First-principles data

crystal & symmetry & case & functional & remark & result \\
\hline
hexagonal La$_{2}$O$_{3}$ & - & germanium on the oxygen site (6-fold site), 1 in 18 & r2SCAN & - & net μ$_{spin}$ per cell 2 μ_B \\
Cu2O3 & Cmmm & neutral Cu vacancy (site 1 of 3), 30-atom cell & HSEsol & - & net μ$_{spin}$ per cell 11 μ_B; maximum spin magnetic moment on a single atom 1.024 μ_B \\
KEuPdO$_{3}$ & C2/m & lead on the europium site, 1 in 6 & PBEsol & doubtful & net μ$_{spin}$ per cell 30.69 μ_B; maximum spin magnetic moment on a single atom 6.168 μ_B \\
wolframite-type GaTaO$_{4}$ & P2/c & strontium on the tantalum site, 1 in 4 & r2SCAN & - & net μ$_{spin}$ per cell 3 μ_B; maximum spin magnetic moment on a single atom 0.583 μ_B \\
wurtz-stannite Ag$_{2}$CdSiS$_{4}$ & - & tungsten on the cadmium site, 1 in 4 & BEEF-vdW & - & net μ$_{spin}$ per cell 1.925 μ_B; maximum spin magnetic moment on a single atom 1.116 μ_B \\
Ni$_{3}$CuS$_{8}$ & R$\bar{3}$ & neutral sulfur vacancy (next to 1 Cu, 2 Ni and 1 S), 24-atom cell & HSE06 & doubtful & net μ$_{spin}$ per cell 0.000 μ_B; maximum spin magnetic moment on a single atom 1.358 μ_B \\
RuSi$_{4}$P$_{4}$ & P1 & lead on the phosphorus site (site 2 of 4), 1 in 16 & r2SCAN+rVV10 & - & net μ$_{spin}$ per cell 1 μ_B; maximum spin magnetic moment on a single atom 0.183 μ_B \\
Sc$_{3}$InAl$_{3}$N$_{7}$ & Cm & lead on the scandium site (site 3 of 3), 1 in 9 & vdW-DF2 & - & net μ$_{spin}$ per cell 1 μ_B; maximum spin magnetic moment on a single atom 0.200 μ_B \\
rhombohedral LaAlO$_{3}$ & R$\bar{3}$c & ruthenium on the aluminum site, 7.14% Ru & r2SCAN & - & net μ$_{spin}$ per cell 1 μ_B; maximum spin magnetic moment on a single atom 0.643 μ_B \\
Mn2Cr3FeO8 & R-3m & neutral Mn vacancy, 28-atom cell & r2SCAN+rVV10 & - & net μ$_{spin}$ per cell 11 μ_B; maximum spin magnetic moment on a single atom 4.064 μ_B \\
ordered InTe$_{0.25}$Se$_{0.375}$S$_{0.375}$ & Pm & neutral indium on the tellurium site (site 2 of 2), 32-atom cell & rVV10 & doubtful & net μ$_{spin}$ per cell 0.334 μ_B; maximum spin magnetic moment on a single atom 0.028 μ_B \\
ScBiSb$_{2}$Te$_{6}$ & R3m & hafnium on the bismuth site, 1 in 4 & r2SCAN+D3(BJ) & - & net μ$_{spin}$ per cell 1 μ_B; maximum spin magnetic moment on a single atom 0.320 μ_B \\
quartz-type GeO$_{2}$ & - & cadmium on the germanium site, 11.1% Cd & MS2 & - & net μ$_{spin}$ per cell 2 μ_B; maximum spin magnetic moment on a single atom 0.651 μ_B \\
CsTlTe & P3m1 & Zn substituting for Tl, 1 in 9 & HSE06 & doubtful & net μ$_{spin}$ per cell 0.500 μ_B; maximum spin magnetic moment on a single atom 0.030 μ_B \\
BaTiO$_{3}$ & C222$_{1}$ & cesium on the barium site (site 1 of 2), 1 in 6 & r2SCAN & - & net μ$_{spin}$ per cell 1 μ_B; maximum spin magnetic moment on a single atom 0.700 μ_B \\
Li$_{2}$FeBr$_{4}$ & Cmmm & neutral lithium vacancy, 28-atom cell & r2SCAN & - & net μ$_{spin}$ per cell 17 μ_B; maximum spin magnetic moment on a single atom 3.738 μ_B \\
ordered W$_{0.25}$Mo$_{0.75}$SeTe & Pmm2 & tantalum on the molybdenum site (site 3 of 3), 1 in 6 & LDA & doubtful: the moment doesn't fit the electron count, so bands are partly filled on this k-mesh & net μ$_{spin}$ per cell 0.658 μ_B; maximum spin magnetic moment on a single atom 0.126 μ_B \\
tetragonal SiS2 & I-42d & Fe substituting for Si, 25% Fe & LDA & doubtful: the moment doesn't fit the electron count, so bands are partly filled on this k-mesh & net μ$_{spin}$ per cell 3.834 μ_B; maximum spin magnetic moment on a single atom 2.767 μ_B \\
BaPt$_{2}$P$_{3}$ & P2$_{1}$/c & cobalt on the platinum site (site 1 of 3), 1 in 8 & r2SCAN & - & net μ$_{spin}$ per cell 0.999 μ_B; maximum spin magnetic moment on a single atom 1.002 μ_B \\
chalcopyrite CdGeAs$_{2}$ & I$\bar{4}$2d & niobium on the cadmium site, 1 in 10 & WC & doubtful: the moment doesn't fit the electron count, so bands are partly filled on this k-mesh & net μ$_{spin}$ per cell 1.111 μ_B; maximum spin magnetic moment on a single atom 0.772 μ_B \\
Ba6Ni5O15 & R32 & Fe substituting for Ni (site 3 of 3), 1 in 5 & PBEsol+U & - & net μ$_{spin}$ per cell 6 μ_B; maximum spin magnetic moment on a single atom 3.757 μ_B \\
RbTe & P$\bar{6}$2m & neutral interstitial rubidium, 36-atom cell & PBEsol & doubtful & net μ$_{spin}$ per cell 0.000 μ_B; maximum spin magnetic moment on a single atom 0.000 μ_B \\
ZrSSe & Pmn21 & neutral Se vacancy (site 2 of 2), 24-atom cell & r2SCAN+D3(BJ) & doubtful: the moment doesn't fit the electron count, so bands are partly filled on this k-mesh & net μ$_{spin}$ per cell 1.768 μ_B; maximum spin magnetic moment on a single atom 0.278 μ_B \\
BaSc2O4 & I41/amd & Cl substituting for O, 1 in 16 & r2SCAN & - & net μ$_{spin}$ per cell 1 μ_B; maximum spin magnetic moment on a single atom 0.178 μ_B \\
BaLa$_{2}$MnS$_{5}$ & I4/mcm & lutetium on the lanthanum site, 1 in 8 & PBEsol & not the ground state & net μ$_{spin}$ per cell 20 μ_B; maximum spin magnetic moment on a single atom 3.825 μ_B \\
TlCuMnSe$_{2}$ & I$\bar{4}$m2 & aluminum on the manganese site, 1 in 5 & r2SCAN & not the ground state & net μ$_{spin}$ per cell 19.04 μ_B; maximum spin magnetic moment on a single atom 4.260 μ_B \\
ordered HfS$_{1.25}$Se$_{0.75}$ & P3m1 & scandium on the hafnium site (site 2 of 4), 1 in 12 & r2SCAN+D3(BJ) & doubtful & net μ$_{spin}$ per cell 0.178 μ_B; maximum spin magnetic moment on a single atom 0.030 μ_B \\
TiSnS$_{3}$Se & - & neutral selenium vacancy (next to 2 Sn and 1 Ti) in a sheet, 36-atom cell & r2SCAN & - & net μ$_{spin}$ per cell 2 μ_B; maximum spin magnetic moment on a single atom 0.482 μ_B \\
BaLaMn$_{2}$S$_{5}$ & P4/mmm & neutral sulfur on the manganese site, 36-atom cell & HSEsol & not the ground state & net μ$_{spin}$ per cell 27 μ_B; maximum spin magnetic moment on a single atom 4.179 μ_B \\
SrSnO$_{3}$ & Imma & molybdenum on the tin site, 1 in 8 & r2SCAN+D3(BJ)-ATM & - & net μ$_{spin}$ per cell 2 μ_B \\
VPO4F & C2/c & neutral V vacancy, 28-atom cell & r2SCAN+D3(BJ) & - & net μ$_{spin}$ per cell 1 μ_B; maximum spin magnetic moment on a single atom 0.271 μ_B \\
Al7P2As3Sb2 & R3m & Si substituting for P (site 2 of 2), 1 in 8 & r2SCAN+rVV10 & doubtful: the moment doesn't fit the electron count, so bands are partly filled on this k-mesh & net μ$_{spin}$ per cell 0.556 μ_B; maximum spin magnetic moment on a single atom 0.050 μ_B \\